With OFR2, we obtain for zinc zirconate (Pnma) a calculated band gap of 3.21 eV.
Calculations on GaCuZr₄ (I422) with optB88-vdW yield a calculated band gap of 0.00 eV.
With rVV10, we obtain for Rb2ZrCl6 (R-3) (+1.2% biaxial strain in the (11-20) plane) a calculated band gap of 3.39 eV.
Calculations on InSiTe₃ (P-31m) with HISS+SOC yield a calculated band gap of 0.97 eV.
Calculations on HgCd6SeTe6 (R3m) with r2SCAN0 yield a calculated band gap of 1.49 eV.
With SCAN, we obtain for CoTeI (Pmmn) (+0.8% uniaxial strain along [100]) a calculated band gap of 0.00 eV.
Calculations on Al₅PdY (P4/mmm) with HSE06 yield a calculated band gap of 0.00 eV.
Calculations on Cd₄MgSe₂Te₃ (R3m) with OFR2 yield a calculated band gap of 0.62 eV.
Calculations on IrTaSi (F-43m) with LDA yield a calculated band gap of 0.73 eV.
With HSE06, we obtain for ZnNa₂GeSeS₃ (Cm) a calculated band gap of 2.23 eV.
Calculations on cadmium diarsenide (I4₁22) with optPBE-vdW (remark: doubtful: the gap is so narrow that the bands may be crossed or inverted) yield a calculated band gap of 0.06 eV. As measured, it has a band gap of 1.0 eV (approximate value, crystalline).
Calculations on SnCd₂GeAs₄ (I-42m) with MS1 yield a calculated band gap of 0.00 eV.
With rVV10, we obtain for ordered VTe₁.₇₅Se₀.₂₅ (P3m1) a calculated band gap of 0.00 eV.
Calculations on MoNbSeTe₃ (P3m1) (+1.5% biaxial strain in the (0001) plane) with optB86b-vdW yield a calculated band gap of 0.00 eV.
With LDA, we obtain for TeSe2 (C2/m) (-1.5% biaxial strain in the (100) plane) a calculated band gap of 0.39 eV.
Calculations on CdCa₄Te₅ (I4/mmm) with DD-RSH-CAM yield a calculated band gap of 1.50 eV.
Calculations on ordered PbS₀.₈Te₀.₂ (R-3m) (-1% biaxial strain in the (11-20) plane) with PBE0 yield a calculated band gap of 1.38 eV.
Calculations on Al₃Cu₂Rh (Cmmm) with r²SCAN yield a calculated band gap of 0.00 eV.
With WC, we obtain for TaNi (P4/nmm) a calculated band gap of 0.00 eV.
With DSH, we obtain for AlGa₂P₃ (P3m1) (on the lattice of Ga2AlAs3) a calculated band gap of 2.06 eV.
Calculations on Al₃Ga₄PAs₆ (R3m) (-3% uniaxial strain along [0001]) with r²SCAN yield a calculated band gap of 1.21 eV.
Calculations on TlAgSe₂ (R-3m) (+2.4% biaxial strain in the (11-20) plane, other dimensions held) with HSE06 (remark: doubtful: the cells may differ in a second way, such as a distortion that only some of them made, so their differences needn't come from the stated change) yield a calculated band gap of 0.00 eV. Experimentally, unstrained TlAgSe2 (phase not stated) has a band gap of 0.72 eV.
Calculations on Sn₈Pt₃Ir (Pm-3m) with HSE06 yield a calculated band gap of 0.00 eV.
Calculations on Mg₂Ge₂As₃P (C2) with LDA yield a calculated band gap of 0.86 eV.